{"compound": "monoclinic Cd1 Cu2 Ge1 S1 Se3(010)", "space_group": "No. 8", "system": "12.0 Å slab", "method": "HSE06", "theoretical smallest direct gap [eV]": 1.632}
{"compound": "monoclinic KICl2 (potassium dichloroiodate)", "space_group": "No. 15", "system": "(001) surface, 13.0 Å slab", "method": "sX-LDA", "theoretical smallest direct gap [eV]": 3.181}